* Au₈Sn₃Sr₃ (Pnnm), Sn-119 Mossbauer data: r2SCAN average Mössbauer isomer shift (IS) referenced to CaSnO₃ or SnO₂ 1.86 mm/s
* CuTa₂Te₄ (Pm): r2SCAN ε_2^inter(0.5 eV) 23, ε_2^inter(0.75 eV) 20, ε_2^inter(1 eV) 17, ε_2^inter(1.25 eV) 11, ε_2^inter(1.5 eV) 6.9, ε_2^inter(2 eV) 6.5
* AgIn₅Ti₆ (Cmmm): r2SCAN volume dependence of the magnetic moment, ∂ln m/∂ln V 0.91, bulk modulus −V(∂P/∂V) 100 GPa
* Co₃O₁₂ScSr₆ (P1): r²SCAN+U elastic constant C44 83.0 GPa, elastic constant C55 81.4 GPa, elastic constant C66 78.7 GPa, elastic constant C14 12.9 GPa, elastic constant C15 -2.1 GPa, elastic constant C16 -2.2 GPa
* CrMo₅V₄ (P4/mmm): r2SCAN position of the reflectivity dip 440 nm, reflectivity at the bottom of the spectral dip 56 %
* AcCe₂Rb₃S₆ (C2/m): r²SCAN+rVV10 calculated bandgap 1.0 eV
* Ga₃Ni₁₂Zn (P4/mmm): r2SCAN Drude plasma energy ħΩ_p 4.00 eV, root mean square (RMS) electron velocity on the Fermi surface 3.58 ×10⁵ m/s, product of resistivity and mean free path 12.5 ×10⁻¹⁶ Ω m², min. plasma freq. 3.46 eV, highest plasma frequency ω_p in any direction 4.25 eV, ρλ along the most favorable axis 11.0 ×10⁻¹⁶ Ω m²
* C₂₄H₂₂N₂O₂₂V₂ (P1̄): r²SCAN+rVV10 atomic volume 10 Å^3/atom